Computed values

[r2SCAN] orthorhombic PdPt4 [Immm]: smallest platinum–platinum separation d_min = 2.76 Å, smallest palladium–palladium separation d_min = 2.78 Å
[r2SCAN] monoclinic Sr3Pd3In8 [C2/m]: atomic volume = 24.5 Å3/atom
[r2SCAN] tetragonal Zr4CoAu [P4/mcc]: stiffness matrix element C11 = 164 GPa, stiffness matrix element C12 = 134 GPa, stiffness matrix element C13 = 87.1 GPa, stiffness matrix element C33 = 168 GPa, stiffness matrix element C44 = 33.9 GPa, stiffness matrix element C66 = 12.9 GPa
[r2SCAN] orthorhombic Y2CoGa [Amm2] (remark: metallic, and in good metals electrons carry most of the heat): B/G ratio = 2.90, P-wave velocity VP = 4.00 km s⁻¹, shear sound velocity = 1.95 km s⁻¹, mean acoustic wave velocity = 2.19 km s⁻¹, θ_Debye = 231 K, theoretical minimum κL = 0.55 W m-1 K-1
[r2SCAN] trigonal SrPdCr2O8 [P-3]: θCW = 106 K
[r2SCAN] orthorhombic ZrTa14W [Cmmm]: atomic volume = 18.1 Å3/atom
[r2SCAN+U] monoclinic CaMn3O(PO4)3 [P2_1/m]: B/G ratio = 1.94, P-wave velocity VP = 6.42 km s⁻¹, shear sound velocity = 3.55 km s⁻¹, mean acoustic wave velocity = 3.95 km s⁻¹, θ_Debye = 520 K, theoretical minimum κL = 1.5 W m-1 K-1
[r2SCAN] orthorhombic Gd3YV4O16 [C222]: magnetization M = 0.29 Bohr magnetons per atom
[r2SCAN+U] monoclinic Rb3LiPu2O6 [C2/m]: n(O 2p) per atom summed over filled states = 4.9, occupied O 2p band centre relative to the VBM = -2.62 eV
[r2SCAN with spin–orbit coupling] orthorhombic Cs2P3 [Fddd]: hole-band spin splitting = 0.00 meV, α (VB spin splitting) = 0.00 eV Å, conduction-band spin splitting = 0.00 meV, spin-splitting parameter α of the conduction band = 0.00 eV Å
[r2SCAN] monoclinic Sr2UPuN4 [P2/m]: electronic density of states N(EF) with SO coupling = 0.26 per eV per atom
[r2SCAN+rVV10] C6H4BF3O2 [P-1]: average Bader volume per C atom = 9.6 Å3, average Bader volume per H atom = 3.9 Å3, average Bader volume per B atom = 2.1 Å3, average Bader volume per O atom = 18.6 Å3, average Bader volume per F atom = 14.9 Å3
[r2SCAN+U] LiSr4Mo3O12 [Im-3m]: atomic volume = 12.7 Å3/atom
[r2SCAN] Rb2PtH6 [Fm-3m]: incompressibility = 16 GPa
[r2SCAN] YTaO4 [P21/c]: stiffness matrix element C11 = 217 GPa, stiffness matrix element C12 = 85.5 GPa, stiffness matrix element C13 = 89.8 GPa, stiffness matrix element C22 = 307 GPa, stiffness matrix element C23 = 110 GPa, stiffness matrix element C33 = 317 GPa
[r2SCAN] Ti2FeNiBi2 [I-42d]: m(Ti) = -0.61 μB, m(Fe) = 1.53 μB, m(Ni) = 0.08 μB